Calculated properties

When the Ag-doped Σ7 (321)[-111] symmetric tilt grain boundary of fcc Cu (substituting for Cu, 1.05 solute atoms per nm²) is calculated with DFT-r2SCAN, the shortest Ag-Cu distance is 2.58 Å, the Bader charge of the Ag solute is -0.07 e and the expansion normal to the boundary, relative to the clean one is 0.05 Å.